GGA-PBE run on InGaPAs (space group P3m1), neutral In-on-As antisite (next to 1 Ga and 3 In), 32-atom cell, from the pure elements (remark: doubtful) finished: formation enthalpy = 1.8 eV
optB88-vdW run on Li9Bi2Sb(001) (space group Immm), 7.0 Å film finished: calculated lowest direct band-gap energy E_dir = 0.631 eV
GGA-PBE run on ordered SnS0.5Se0.5(100) (space group Pmn21), 6.2 Å film finished: valence band maximum below the vacuum level = 5.1 eV
revPBE run on Rh3Si2(0001) (space group P-3m1), 5.0 Å film (remark: doubtful: it includes the strain energy of another functional's geometry) finished: specific surface energy = 1.6 J/m2
GGA-PBEsol run on Al2CTe (space group R3m), neutral O interstitial, 64-atom cell, from the pure elements finished: formation enthalpy = -2.6 eV
PBE+D3 run on Ga2AlNAs2(010) (space group Imm2), 7.7 Å film finished: calculated lowest direct band-gap energy E_dir = 0.184 eV
rev-vdW-DF2 run on FeI2 (space group P-3m1), atomically thin sheet, 2 layers (remark: not the ground state) finished: net magnetization = 1.3 μB per atom
GGA-PBEsol run on CdZn3Se3Te (space group Cm) finished: ΔE_f = -0.5 eV atom⁻¹